Calculated properties

Formula; Case; Functional; Remark; Base-10 logarithm of the forward reaction rate (s⁻¹ per vacant site) for the gaseous reactant at 1 Torr and 100 °C; Base-10 logarithm of the forward reaction rate (s⁻¹ per vacant site) for the gaseous reactant at 1 Torr and 200 °C; Base-10 logarithm of the forward reaction rate (s⁻¹ per vacant site) for the gaseous reactant at 1 Torr and 300 °C; Base-10 logarithm of the forward reaction rate (s⁻¹ per vacant site) for the gaseous reactant at 1 Torr and 400 °C; log10 k for the surface reaction of the adsorbed reactant (k in s⁻¹, 100 °C); log10 k for the surface reaction of the adsorbed reactant (k in s⁻¹, 200 °C)
SiO2(101) (α-cristobalite, 4.9 single silanols/nm²); "reaction O-GaMe2* + AcOH → O-GaMe(OAc)* + CH4 (co-reactant's ligand exchange; following O-H* + GaMe3 → O-GaMe2* + CH4; the grafted Ga is bonded to one O and one OH of the surface), cell area 1.63 nm²"; transition-state theory on HSE06-D3(BJ)//r2SCAN+rVV10 with a CCSD(T) cluster correction; r2SCAN+rVV10 missed its lab check on barriers; 1.8; 1.5; 1.3; 1.2; 1.9; 4.2